BiSbSTe2, 2D slab by HSE06@PBE -> calculated bandgap energy 1.30 eV
ZrGa3(100) [I4/mmm], 5.9-Å-thick slab by PET-OMat-S (machine-learned potential) -> surface energy per unit area 1.36 J/m2